First-principles data

The reaction O-H* + SiH3(NiPr2) → O-SiH3* + HNiPr2 (SiH3(NiPr2) = (diisopropylamino)silane) on amorphous SiO2 with 4.1×10¹⁴ OH/cm² (1.45 nm² cell, gas at 10 Pa) was studied in transition-state theory on rev-vdW-DF2//r2SCAN+rVV10 (remark: this method missed its lab check on sticking probabilities; one patch of a glass that a learned potential made; the reference surface relaxed to a lower form; the slab has a lower form), where its log10(net TOF / s⁻¹) at 150 °C, without competing reactions equals 4.2, its log10(net TOF / s⁻¹) at 250 °C, without competing reactions equals 3.3, its log10(net TOF / s⁻¹) at 350 °C, without competing reactions equals 2.4 and its log10(net TOF / s⁻¹) at 450 °C, without competing reactions equals 1.7.

H atom transfer from adsorbed SiH3N(CH3)2 to the Si-terminated NiSi2(111) surface, leaving SiH2N(CH3)2* was studied in rev-vdW-DF2 (remark: this method missed its lab check), where its activation energy from the adsorbed reactant equals 0.28 eV and its apparent activation barrier, referenced to the gas-phase reactant equals -0.65 eV.

Within RPBE at r2SCAN's lattice, a complex of a nitrogen-on-oxygen substitution and hydrogen in an interstitial position in hafnon (hafnium orthosilicate) (charge +2, C1 symmetry, local vibrational mode: the 3rd highest of 4, an asymmetric O-N-Si stretch, in a phonon gap) (remark: its lab check passed, but had no case like this) is found to have a harmonic wavenumber of 821 1/cm.

Within PBEsol + Landauer transport, the Σ75 (7-51)[11-2] symmetric tilt grain boundary in bcc W (remark: the same calculation in r2SCAN missed its lab check) is found to have an ASR (area-specific resistance) of 1.09 fΩ m², an electron reflection coefficient R (mean) of 49.9 % and a Landauer G/A of 0.4555 ×10¹⁵ S/m².

Within PBE0-D3(BJ)//ωB97X-D3(BJ), the reaction ScCl2I(g) + e⁻ → ScCl2⁻(g) + I(g) (remark: not checked against measurements) is found to have a 0 K thermochemical threshold energy of 2.27 eV.

Within HSE06-D3(BJ)//r2SCAN+rVV10, the reaction Hf* + 4 F* + Hacnac(g) → Hf vacancy + HfF3(acnac)(g) + HF(g) (acnac = 4-iminopent-2-en-2-olate) at a top Hf atom (originally bonded to already come out onto the surface, 6.3 Å from its site, and has 6 F) on F-covered monoclinic HfO2(-111), 18.3 F atoms/nm² (in a rebuilt form of the surface, 1.31 nm² cell) (remark: r2SCAN+rVV10 missed its lab check on which materials etch; the surface has many rebuilt forms, and lower ones may exist; the surface is metastable, as it has a lower form) is found to have an overall reaction energy per atom removed of 2.38 eV.

Within LAK on r2SCAN geometries, a Zn atom (bonded to 6 O; to 5 O without the defect; 2.77 Å from the defect) at interstitial H (charge -1; as a hydroxyl; nearest metals Zn at 2.5 Å, Zn at 2.6 Å, Ga at 2.7 Å, Zn at 2.8 Å and Ga at 3.2 Å) in non-crystalline InGaZnO4 formed by cooling at 3 kelvin per picosecond (remark: such values missed their lab check; a learned potential made the glass; metals trap two of the electrons, and in HSE06 such forms are almost never as stable as charge +1; includes a lasting rearrangement of the glass) is found to have a C_Q (e²qQ/h) of ⁶⁷Zn of 10.3 MHz.

Within HSE06 hybrid DFT, a carbon-on-nitrogen substitution in aluminium nitride (in its lowest form at each charge) (remark: not checked against measurements) is found to have a lowest principal value of the elastic dipole tensor for q = -1, EF = E_VBM (positive = expansive) of -0.7 eV, an elastic dipole P_mid (intermediate eigenvalue, positive for outward expansion of the crystal), charge -1, EF = VBM of 9.8 eV and a P_max(q = -1, EF = E_VBM), largest eigenvalue of the elastic dipole tensor (positive = expansion) of 9.8 eV.

BuNH2 adsorbed on β-Si3N4(0001) with 6.0 NH2 and 6.0 NH per nm² (coverage 0.67 per nm², intact) was studied in RPBE-D3//r2SCAN+rVV10 (remark: not checked against measurements), where its adsorption energy E_ads (negative = exothermic) equals -0.53 eV.

Within harmonic transition-state theory on optB88-vdW//rev-vdW-DF2, conversion of the ring species cyclo[CH2CH2CH2CH2CH2]* to cyclo[CH2CH2CH2CH2CH]* with release of H* onto Ru(10-15) (remark: the same calculation in rev-vdW-DF2 missed its lab check on barriers) is found to have a log10 k_fwd (s⁻¹) at 200 °C of 10.8, a log10 k_fwd (s⁻¹) at 300 °C of 11.1, a log10 k_fwd (s⁻¹) at 400 °C of 11.3, a log10 of the backward rate constant in site⁻¹ s⁻¹ at 300 °C and unit coverages of 5.8 and a log10 of the reactive uptake coefficient per gas-surface collision at T = 300 °C of 0.0.

Al migration by the vacancy mechanism in TaC (Fm-3m) (on Ta's site, paired with a vacancy of Ta) was studied in r2SCAN meta-GGA, where its Bader charge of Al in the lowest-energy configuration equals 2.48 e, its magnetic moment of Al in the lowest-energy state equals 0.0 Bohr magnetons, its relaxation volume in the lowest-energy state equals -4.7 Å3 and its closest Al-C contact in the lowest-energy structure equals 2.11 Å.

Within detailed balance with unit sticking on optB88-vdW//rev-vdW-DF2, AlH2(Me-amd) adsorbed on Al-terminated θ-CuAl2(001) (Me-amd: N,N'-dimethylacetamidinate) (remark: the same calculation in rev-vdW-DF2 missed its lab check on binding energies) is found to have a lg(k_des/s⁻¹) at T = 200 °C of -1.5, a lg(k_des/s⁻¹) at T = 300 °C of 2.5 and a lg(k_des/s⁻¹) at T = 400 °C of 5.3.

Within ωB97M(2)//PBE0-D3(BJ), the gas-phase reaction Zr(NMe2)3(O2CH) → ZrH(NMe2)3 + CO2 (remark: not checked against measurements; the saddle lies below the separated products) is found to have a ΔH‡_298K for a single step of 181.1 kJ mol⁻¹.

SiH3 on an unpassivated Si(100) wafer surface, p(2×2) with buckled dimers (coverage 0.85 per nm², intact) was studied in rev-vdW-DF2//r2SCAN+rVV10 (remark: the same calculation in r2SCAN+rVV10 missed its lab check; at best metastable, as a reacted form is lower in r2SCAN+rVV10), where its adsorption energy E_ads (negative = exothermic) equals -2.61 eV.

Within HSE06 hybrid DFT, Al,Sc-codoped m-HfO2 (P21/c), 6.25% Al and 6.25% Sc per cation site, compensating V_O on 3.12% of O sites (stress-free, one quasi-random Hf28Al2Sc2O62 cell) (remark: not checked against measurements) is found to have a calculated bandgap energy (counting any defect levels) of 5.34 eV.

wurtzite AlN alloyed with Lu at 8.33% of the cation sites ((0001) film at -1% biaxial strain, one quasi-random Al44Lu4N48 cell, single domain) was studied in DFT-LDA (remark: not checked against measurements), where its piezoelectric stress coefficient e33 equals 1.61 C/m², its piezoelectric stress coefficient e31 equals -0.74 C/m², its piezoelectric stress coefficient e15 equals -0.42 C/m² and its effective e31 of a clamped film equals -1.33 C/m².